{"formula": "Ta3WSi2", "sg": "C2", "xc": "LAK", "density of states within about 0.4 eV of the Fermi energy [states/eV per atom]": 0.538}
{"formula": "HfZr4Ti3Si8", "sg": "Pm", "case": "+0.75% biaxial strain in the (001) plane", "xc": "GGA-PBE", "density of states within about 0.4 eV of the Fermi energy [states/eV per atom]": 0.373, "energy relative to the unstrained structure [meV atom⁻¹]": 1.697, "average in-plane normal stress (+ tensile, − compressive) [GPa]": 2.189}
{"formula": "Li2Sn5", "sg": "P4/mbm", "xc": "AM05", "remark": "doubtful: the k-mesh, or the interpolation on it, may be too coarse", "density of states within about 0.4 eV of the Fermi energy [states/eV per atom]": 0.333}
{"formula": "orthorhombic TiZr2Ta5Si4", "sg": "Cmm2", "xc": "GGA-PBEsol", "density of states within about 0.4 eV of the Fermi energy [states/eV per atom]": 0.592}
{"formula": "trigonal Ga3Te2S", "sg": "P-3m1", "case": "P-3m1 chemical order, 17% hetero-pairs", "xc": "DFT-LDA", "density of states within about 0.4 eV of the Fermi energy [states/eV per atom]": 0.386}
{"formula": "hexagonal ordered Pd2Si0.25Ge0.75", "sg": "P-6m2", "case": "lattice parameters set to Ni8SiGe3 values", "xc": "GGA-PBE", "density of states within about 0.4 eV of the Fermi energy [states/eV per atom]": 0.335}
{"formula": "cubic IrIn6Ge2O8", "sg": "Fm-3m", "xc": "GGA-PBE", "remark": "doubtful", "density of states within about 0.4 eV of the Fermi energy [states/eV per atom]": 0.123}
{"formula": "L10 NiAu", "case": "ferromagnetic (110) planes stacked antiferromagnetically", "xc": "r2SCAN+rVV10", "remark": "doubtful", "density of states within about 0.4 eV of the Fermi energy [states/eV per atom]": 0.979}
{"formula": "monoclinic ordered W0.75Mo0.25Te2", "sg": "Pm", "case": "under uniaxial strain of +0.75% in the [001] direction", "xc": "PBE+D3(BJ)", "density of states within about 0.4 eV of the Fermi energy [states/eV per atom]": 0.308, "energy relative to the unstrained structure [meV atom⁻¹]": 0.156, "σ_uniaxial (tensile > 0) [GPa]": 0.249}
{"formula": "orthorhombic HfZr2MoB8", "sg": "Pmmm", "xc": "GGA-PBEsol", "density of states within about 0.4 eV of the Fermi energy [states/eV per atom]": 0.246}
{"formula": "trigonal PbSi5Ge6", "sg": "P3m1", "xc": "AM05", "density of states within about 0.4 eV of the Fermi energy [states/eV per atom]": 0.115}
{"formula": "monoclinic In3Cu5O4", "sg": "C2/m", "xc": "PBE+U", "density of states within about 0.4 eV of the Fermi energy [states/eV per atom]": 0.189}